Simulation summary

gas-phase reaction Fe(C6H6)(cod) → Fe(cod) + C6H6, cod: 1,5-cyclooctadiene by a collision-limit estimate on ωB97M-V//PBE0-D3(BJ) (remark: not checked against measurements; unsure, as CCSD(T) disagrees; spin-contaminated; a ground state's spin is unsure) → log10 of an upper bound on the high-pressure rate constant in s⁻¹ (200 °C) 1.6, log10 of an upper bound on the high-pressure rate constant in s⁻¹ (300 °C) 4.9, log10 of an upper bound on the high-pressure rate constant in s⁻¹ (400 °C) 7.2
CH3CH2C(O)CCHCCHCH* dissociation into CH3CH2C(O)CCHC* and C2H2* on Mo(110) by RPBE//rev-vdW-DF2 (remark: the barrier may be too low, as DFT didn't follow the whole path) → activation barrier from the adsorbed reactant 0.70 eV
tetragonal (P42/nmc) Hf0.5Zr0.5O2 with Al on 3.12% of the cation sites and F on 1.56% of the anion sites, stress-free, one quasi-random Zr16Hf15AlO63F cell by HSE06 hybrid DFT (remark: not checked against measurements; the tetragonal cell is distorted, and is tetragonal only on average) → shortest edge of the pseudocubic cell 5.072 Å, middle edge of the pseudocubic cell 5.088 Å, longest edge of the pseudocubic cell 5.218 Å
4H-SiC, carbon–hydrogen defect pair (C_Si–H_i), 4H polytype, charge 0, spin 1/2, on the hexagonal site of Si, about Cs symmetry, nucleus: Si with 4 C at 1.88 to 2.00 Å, 3.19 Å from the atom with the most spin by DD-PBE0 on HSE06 geometries (remark: the isotropic part lacks core polarization) → isotropic ²⁹Si hyperfine coupling a -82.0 MHz, axial ²⁹Si hyperfine coupling b (A∥ = a + 2b) -6.31 MHz
gas-phase insertion reaction of SiH2 with TaCl5 giving Ta(SiH2Cl)Cl4 by collision theory for hard spheres 5 Å across (remark: not checked against measurements; no saddle was found, and the real rate may be far lower; may be far slower at low pressure) → log10 of an upper bound on the rate constant in cm³ molecule⁻¹ s⁻¹ (100 °C, high-pressure limit) -9.4, log10 of an upper bound on the rate constant in cm³ molecule⁻¹ s⁻¹ (200 °C, high-pressure limit) -9.3, log10 of an upper bound on the rate constant in cm³ molecule⁻¹ s⁻¹ (300 °C, high-pressure limit) -9.3, log10 of an upper bound on the rate constant in cm³ molecule⁻¹ s⁻¹ (400 °C, high-pressure limit) -9.2
TaN in P-6m2, No. 187, vacancies created by randomly removing N atoms, 11.8 defects per 100 lattice sites, i.e. 24% of the N sublattice by LDA on PBEsol geometries → density of states at the Fermi level 0.29 states/(eV atom)
amorphous In-Ga oxide (In:Ga = 1:1), Ga atom (neighbours O at 1.85, 1.89, 1.89 and 2.02 Å; H at 1.76 Å; nearest metal In at 2.91 Å; 1.76 Å from the defect) at interstitial H (charge -1; as H on metal; nearest metals Ga at 1.8 Å, In at 2.0 Å, In at 2.7 Å, In at 3.1 Å and In at 3.4 Å) by r2SCAN meta-GGA (remark: such values missed their lab check; a learned potential made the glass; usually not the lowest form at this charge; includes a lasting rearrangement of the glass) → quadrupole coupling C_Q of ⁷¹Ga -18.9 MHz, field-gradient asymmetry η 0.32
Al2Y in Fd-3m, No. 227, Al randomly substituted for Y, 5.9 defects per 100 lattice sites, i.e. 18% of the Y sublattice by GGA-PBEsol → typical distance from Y to the nearest Y 3.39 Å, typical distance from Y to the nearest Al 3.14 Å, typical distance from Al to the nearest Al 2.72 Å
Zn(C2H5)* + H* → Zn* + C2H6* on the Ni(111) surface by rev-vdW-DF2 (remark: this method missed its lab check) → activation barrier from the separately adsorbed reactants 1.41 eV
a-InGaZnO4 at a low density of 4.75 g/cm³, Ga atom (neighbours O at 1.81, 1.81 and 1.89 Å; nearest metal Ga at 2.94 Å; 1.81 Å from the defect) with the most spin in its sphere at an O vacancy (charge +1; the missing O was bonded to 1 In and 2 Ga; nearest metals In at 1.8 Å, Ga at 1.8 Å, Ga at 2.8 Å, Ga at 3.2 Å and Zn at 3.6 Å) by HSE06 on r²SCAN geometries (remark: a learned potential made the glass; this form is never the stable one in HSE06) → net s spin on the atom (in its PAW sphere) 0.066 electrons, net p spin on the atom (in its PAW sphere) 0.091 electrons, net d spin on the atom (in its PAW sphere) 0.013 electrons
hydroxylated bixbyite In2O3(111) surface bearing 3.4 bridging OH/nm², after 3.4 OH/nm² were substituted by Cl, reaction OH(surface) + HCl(g) → Cl(surface) + H2O(g), periodic surface cell, 1.78 nm² in area by rev-vdW-DF2//r²SCAN+rVV10 (remark: not checked against measurements) → mean reaction energy (from zero up to this coverage) -0.66 eV, mean reaction energy (from 2.3 per nm² up to this coverage) -0.34 eV
amorphous SiO2 surface with an OH density of 4.1 nm⁻², reaction [C4H10O2Si]H* + MoO2Cl2 → [C4H10O2Si]MoO2Cl* + HCl at a full inhibitor layer of butyltrihydroxysilane (bound by Si(nBu)(OH)3 + H* → SiC4H11O2* + H2O; 2.8 per nm²), less one molecule per cell,, 1.45 nm² of surface per supercell by optB88-vdW//r²SCAN+rVV10 (remark: not checked against measurements; an unconfirmed saddle; one patch of a glass that a learned potential made; the slab has a lower form) → transition-state energy (relative to the separated reactants) -0.35 eV, activation barrier (from the adsorbed state) 0.69 eV